Calculated properties

| Crystal | Space group | Method | ΔH$_f$ [eV/atom] |
|---|---|---|---|
| K$_2$PdTeO$_5$ | P2$_1$/m | r2SCAN | -1.3 |
| Sr$_2$CdAs$_2$ | Cmc2$_1$ | r2SCAN+rVV10 | -1.2 |
| BiVO$_4$ | Cc | PBE | -1.9 |
| ZnCo(PO$_4$)(OH) | P$\bar{1}$ | r2SCAN+U | -1.9 |